Computed values

- C8H6O4 (P-1, triclinic): rVV10 lowest optical phonon at the zone centre (negative if imaginary) 63.96 cm⁻¹